Simulation summary

formula	space group	functional	V/N [Å³ per atom]
RhInF6	#148	rev-vdW-DF2	13.0